{"formula": "diamond cubic Si", "sg": "Fd-3m", "case": "Ge on Si's site next to S on Si's site, net spin 0 μB at charge +2 and 1 μB at charge +1", "xc": "DD-r2SCAN", "generalized coordinate change ΔQ, charge states +2/+1 [amu^½ Å]": 2.04, "ΔR_max between charge states +2 and +1 [angstrom]": 0.19}
{"formula": "product-side complex along the gas-phase abstraction path from Ti(CH₃)Cl₃ + CH₃ to Ti(CH₃)Cl₂ + CH₃Cl", "case": "doublet", "xc": "r2SCAN-D4//ωB97X-D3(BJ)", "remark": "not checked against measurements", "enthalpy change from the free reactants at 298 K [kJ/mol]": 50.7}
{"formula": "O vacancy near the interface of Hf₀.₅Zr₀.₅O₂/SiO₂ on Si(001)", "case": "0.1 Å into the amorphous SiO2 from interface 2, the first interface of SiO2 with Hf0.5Zr0.5O2", "xc": "HSE06", "remark": "one site in one model; shallow levels aren't counted", "equilibrium charge state at E_F = E_VBM of Si [e]": 2, "equilibrium defect charge for the Fermi level at E_C of Si [e]": 0.00}
{"formula": "C", "sg": "Fd-3m", "case": "W on C's site, net spin 0 μB at charge +2 and 1 μB at charge +1", "xc": "HSE06", "remark": "such values missed their lab check", "emission FWHM at 0 K for electron capture in charge state +2 [eV]": 0.16}
{"formula": "thermal ALD of NiAl on Al-terminated NiAl(100) from NiCl2, then Al(CH3)3, then H2", "case": "doses: 10 Pa for 2 s then 100 Pa for 10 s then 100 Pa for 10 s, with 5 s purges", "xc": "a mean-field microkinetic model on optB88-vdW//rev-vdW-DF2 (worse than guessing on published processes)", "remark": "this model missed its lab check; growth may be false or begin too cold, as the functionals may put it too far downhill; growth from the precursor alone may be false; saturation is unsure, as dense layers rebuild the surface; no growth of NiAl, with solid C favoured; a gap in growth may be false, as a full layer can jam in the model", "net per-cycle Al growth at 200 °C [atoms/nm²]": 0.029, "net per-cycle Ni growth at 200 °C [atoms/nm²]": 0.031}
{"formula": "B segregated to the coincidence interface between Ru(0001) and N-terminated wurtzite AlN(000-1)", "case": "most stable interstitial site, one solute atom per 0.76 nm², matched at 4:3 surface cells, rotated by 30°, AlN strained by 0.5% and 0.5%", "xc": "r2SCAN", "remark": "not checked against measurements; an idealized interface, with no sites tried inside the AlN", "ΔE_seg from a bulk Ru interstitial site (negative = attractive) [eV]": -0.84}
{"formula": "elementary step CH₃CH₂I* → CH₃CHI* + H* on F-covered Mo(110) with 10.7 preadsorbed F atoms per nm²", "case": "1.12 nm² cell", "xc": "harmonic transition-state theory on optB88-vdW//rev-vdW-DF2", "remark": "the same calculation in rev-vdW-DF2 missed its lab check on clean surfaces' barriers; the layer rearranges into a higher form than its reference, and a lower one may exist; an adsorbed state may be short-lived; the layer has a lower arrangement that the search missed", "300 °C reverse rate constant per site at unit coverages, log10(k/s⁻¹)": 3.8}
{"formula": "pre-reactive complex for the protonolysis reaction MoI₄ + H₂O₂ → Mo(OOH)I₃ + HI in the gas phase", "case": "triplet", "xc": "r2SCAN-D4//ωB97X-D3(BJ)", "remark": "not checked against measurements", "enthalpy change from the free reactants at 298 K [kJ/mol]": -43.4}
{"formula": "bixbyite diindium trioxide", "case": "complex of a zirconium-for-indium substitution and the indium vacancy, charge -1, spin 1/2, on the In site with 6 O at a mean 2.18 Å and the In site with 6 O at a mean 2.19 Å, about C1 symmetry, nucleus: In with 6 O at 2.10 to 2.27 Å, 2.22 Å from the atom with the most spin", "xc": "PBEsol on HSE06 geometries", "remark": "this charge is never the stable one", "spin density integrated over the atom's Voronoi cell [electrons]": -0.006}
{"formula": "interstitial H near the interface of monoclinic ZrO2(001) on amorphous SiO2", "case": "6.8 Å into the amorphous SiO2 from interface 2, bonded to 1 O at charge +1, bonded to 1 Si at charge -1", "xc": "HISS", "remark": "one site in one model; a metastable level in HSE06; its depth differs with its charge; the same calculation in HSE06 missed its lab check", "ε(+1/0) − E_VBM (monoclinic ZrO₂) [eV]": 5.54}
{"formula": "α-cristobalite SiO₂(101) surface with 4.9 single silanol groups per nm²", "case": "band of the bend of OH bonded to La (one mode per cell) at the reacting site before the step La-O-H* + HfCl4 → La-O-HfCl3* + HCl (earlier: LaCp3 binds at O-H and loses Cp as CpH, then H2O replaces the grafted group's Cp with OH, releasing CpH (twice)), 1.6 nm² cell", "xc": "PBEsol", "remark": "not checked against measurements; other bonds also changed, which the equation doesn't show; less sure, as it couples to atoms that were held; rough, from few k-points", "infrared band strength per cell, summed over the two in-plane axes [km/mol]": 140}
{"formula": "cubic IrAl", "sg": "No. 221", "case": "platinum diffusing by the vacancy mechanism, on Al's site, paired with a vacancy of Al", "xc": "RPBE on r2SCAN geometries", "remark": "not checked against measurements; may not be converged with the cell's size", "solute–vacancy binding energy (positive = attractive) [eV]": -0.27}
{"formula": "wurtzite BeO", "sg": "P63mc", "case": "interstitial Ti, with the pure elements as reservoirs", "xc": "HSE06", "remark": "a lower state may be missing; the guest may have taken a host atom's site; a hybrid suits this metal reservoir poorly; not checked against measurements", "lowest-formation-energy charge state at midgap [e]": 2, "charge-state +3 formation energy (E_F at the VB maximum) [eV]": -5.13, "charge-state +2 formation energy (E_F at the VB maximum) [eV]": -1.52, "charge-state 0 formation energy (E_F at the VB maximum) [eV]": 10.21}
{"formula": "bixbyite yttrium sesquioxide", "case": "nickel-for-yttrium substitution, on the Y site with 6 O neighbours at a mean 2.28 Å, net spin 1 μB at charge -2 and 0 μB at charge -3, in a metastable form at charge -3", "xc": "r2SCAN", "remark": "it has rearranged away from the named sites; a lower electronic state was found; the host also self-traps holes; such barriers missed their lab check, and real ones can be far lower", "Marcus activation energy for hole capture by the defect in charge state -3 [eV]": 1.85}
{"formula": "intermediate of the gas-phase ligand exchange YCp3 + AlCl3 → YCp2Cl + AlCpCl2", "case": "singlet, with both the old and the new bonds", "xc": "ωB97X-D3(BJ)", "entropy relative to the separated reactants at 298 K and 1 bar [J/(mol K)]": -166.5, "Σq_Hirshfeld (atoms of reactant 1) [e]": 0.21}
{"formula": "the reaction Ru(C2H5)Cl(CO)3* → RuCl(CO)3* + C2H5* on Al/Ru-terminated RuAl(110)", "xc": "harmonic transition-state theory on RPBE//rev-vdW-DF2", "remark": "a ligand is bound by another atom than usual", "log10(k_f/s⁻¹) at 200 °C": -4.4, "log10(k_f/s⁻¹) at 300 °C": -1.3, "log10(k_f/s⁻¹) at 400 °C": 0.9}